First-principles data

amorphous SiO2 with 4.1 F per nm², ligand transfer F* + AlCl3 → Cl* + AlFCl2, which hands Cl to a top Si atom (originally bonded to 3 O and 1 F), 1.45 nm² cell
functional: RPBE//r²SCAN+rVV10
remark: not checked against measurements; one patch of a glass that a learned potential made; the surface is metastable, as it has a lower form
adsorption energy of the unreacted molecule (negative = exothermic): 0.03 eV
energy change of reaction, separated reactants to products after desorption: 0.30 eV
energy of reaction from the isolated reactants to the adsorbed products, without desorption: 0.26 eV
desorption energy of the gaseous reaction product: 0.05 eV